Calculated properties

Compound; Space group; System; Functional; Result
GaLu3O6; R3; -; MACE-MPA-0+D3(BJ) (machine-learned potential); "elastic constant C44 73.35 GPa; highest zone-centre vibration of the computed cell 616.7 cm⁻¹; Poisson's ratio (Hill average) 0.312; longitudinal speed of sound in a polycrystal 5.263 km/s; transverse speed of sound in a polycrystal 2.749 km/s; elastic Debye temperature 395.5 K"
H₄CoO₂Cl₂; C2/m; tellurium at the chlorine position, 12.5% Te; r2SCAN; largest spin moment on one atom 2.654 μB